AlNi7Ge2 in I4/mmm, +1.5% (001) biaxial strain, out-of-plane dimension fixed by MS0 -> density of states within about 0.2 eV of the Fermi energy 0.541 states/eV per atom
Zn5HgSe4Te2 in P31m by r²SCAN -> theoretical bandgap energy 1.0 eV
Cu2Pt2Co in P-3m1 by v2-sregTM -> net magnetization 0.5 μ_B/atom
YCaNaF6 in P3 by GGA-PBEsol -> electron effective mass m* 0.57 mₑ